Task: estimate the r2SCAN meta-GGA result for ordered Cu3Ga0.5Al0.5 [Pmm2].
Answer: heat of formation -0.15 eV/atom